DFT results

zero-bias (short-circuit) capacitor with W(110) contacts on both sides of a P21/c Hf0.5Zr0.5O2(001) layer, 8 cation planes thick, ordered alloy, clamped to the polar phase's lattice, twofold axis a along the polar phase's long axis, bcc W strained to fit the film, abrupt single-domain model
functional: HSE06 band edges on the r²SCAN+rVV10 line-up
remark: this method missed its lab check
average electron Schottky barrier of the top and bottom interfaces: 1.47 eV
mean VBO of the two electrode interfaces (E_F − E_V): 3.97 eV

a shorted capacitor of tetragonal (P4mm) BaTiO3 (001) between SrO-ended SrRuO3(001) electrodes, 17 cation planes thick, ending in TiO2, cubic perovskite SrRuO3 strained to fit the film, abrupt single-domain model
functional: PBEsol with a finer k-mesh on r²SCAN+rVV10 geometries
remark: the same calculation in HSE06 missed its lab check; a band edge may be pinned at the Fermi level
E_C − E_F at the interface that the polarisation points away from: 0.84 eV
electron Schottky barrier height with polarization pointing toward the interface: 0.20 eV
hole barrier height for polarization directed away from the interface: 0.96 eV
hole barrier Φ_h at the interface with positive bound polarization charge: 1.61 eV

P4mm PbTiO3(001) ferroelectric capacitor with SrO-terminated SrRuO3(001) top and bottom electrodes in short circuit, 17 cation planes thick, ending in TiO2, cubic perovskite SrRuO3 strained to fit the film, abrupt single-domain model, with Zr in place of all the outermost cations at its top interface, polarized toward the top interface
functional: PBEsol on r²SCAN+rVV10 geometries
remark: the same calculation in HSE06 missed its lab check; sensitive to spin; a band edge is near the Fermi level in r2SCAN+rVV10, so carriers may spill into the film
E_C − E_F at the interface that the polarisation points away from: 1.39 eV
electron Schottky barrier height with polarization pointing toward the interface: 0.00 eV
hole barrier height for polarization directed away from the interface: 0.24 eV
hole barrier Φ_h at the interface with positive bound polarization charge: 1.62 eV

wurtzite Al0.67Sc0.33N(0001) thin-film capacitor with its top and bottom Pt(111) electrodes shorted together, 8 cation planes thick, ordered alloy with zigzag chains of the rarer cation, fcc Pt strained to fit the film, abrupt single-domain model, with 1/3 N removed and 1/3 O added for each outermost cation at its top interface, polarized away from the top interface
functional: RPBE on r²SCAN+rVV10 geometries
remark: the same calculation in HSE06 missed its lab check
E_C − E_F at the interface that the polarisation points away from: 1.80 eV
electron Schottky barrier height with polarization pointing toward the interface: 1.97 eV
hole barrier height for polarization directed away from the interface: 1.20 eV
hole barrier Φ_h at the interface with positive bound polarization charge: 1.04 eV

short-circuited Mo(110)/Hf0.5Zr0.5O2(001)/Mo(110) capacitor with a polar Pca2_1 film, 8 cation layers thick, ordered alloy, bcc Mo strained to match the film, abrupt interfaces, single domain, polarization relative to cubic fluorite, 1/2 extra N per outermost cation at the top interface, P pointing toward that interface
functional: HSE06 band edges on the r²SCAN+rVV10 line-up
remark: this method missed its lab check
E_C − E_F at the interface that the polarisation points away from: 2.08 eV
electron Schottky barrier height with polarization pointing toward the interface: 2.01 eV
hole barrier height for polarization directed away from the interface: 3.70 eV
hole barrier Φ_h at the interface with positive bound polarization charge: 3.77 eV

shorted metal-ferroelectric-metal structure of Pca2_1 Hf0.5Zr0.5O2(001) with Ti-terminated TiN(111) as top and bottom electrodes, 10 cation monolayers, chemically ordered, rocksalt TiN epitaxially strained to the ferroelectric, atomically sharp interfaces, monodomain, P referenced to the Fm-3m fluorite phase
functional: RPBE on r²SCAN+rVV10 geometries
remark: the same calculation in HSE06 missed its lab check; the film became distorted at an interface
E_C − E_F at the interface that the polarisation points away from: 0.73 eV
electron Schottky barrier height with polarization pointing toward the interface: 0.42 eV
hole barrier height for polarization directed away from the interface: 3.40 eV
hole barrier Φ_h at the interface with positive bound polarization charge: 3.71 eV

a shorted capacitor of polar (Pca21) HfO2 (001) between Ni-ended NiSi2(001) electrodes, 8 cation planes thick, fluorite-type NiSi2 strained to fit the film, abrupt single-domain model, polarization counted from cubic fluorite
functional: RPBE on r²SCAN+rVV10 geometries
remark: the same calculation in HSE06 missed its lab check; the electrode is strained by up to 6.7%
E_C − E_F at the interface that the polarisation points away from: 2.64 eV
electron Schottky barrier height with polarization pointing toward the interface: 2.77 eV
hole barrier height for polarization directed away from the interface: 1.94 eV
hole barrier Φ_h at the interface with positive bound polarization charge: 1.80 eV